Calculated properties

Formula, Symmetry, Theory, DOS effective mass md* of the conduction band [m₀], Nc at room temperature [per cm³], gap to the next-higher conduction band [eV], Hole effective mass [m₀], Valence band DOS mass [m₀], Effective density of states in the valence band at room temperature [per cm³]
Rb2AgAsCl6, Fm-3m, r2SCAN+rVV10, 0.89, 2.1e+19, 2.11, 0.39, 1.0, 2.7e+19
C15H20N2O3, Cc, r2SCAN+rVV10, 12, 1e+21, 0.00, 26, 13, 1.2e+21